Calculated properties

We ran GGA-PBEsol on AuBiO4 in I-4 (remark: doubtful: the cell is unstable against strain in DFT) and found that its elastic stiffness constant C11 is 81.62 GPa, its elastic stiffness constant C12 is -12.29 GPa, its elastic stiffness constant C13 is 29.05 GPa, its elastic stiffness constant C33 is 41.81 GPa and its elastic stiffness constant C44 is 6.90 GPa.

We ran vdW-DF2 on La3Au3SbAs2H3 in R3, no. 146 and found that its heat of formation is -0.7 eV/atom.